RbPdSe (C2/m)
functional: r2SCAN+rVV10
density of electronic states at εF: 0.25 per eV per atom

LiWF6 (P-1)
functional: r2SCAN+U
Bader volume averaged over Li sites: 2.9 Å3
Bader volume averaged over W sites: 9.4 Å3
Bader volume averaged over F sites: 15.0 Å3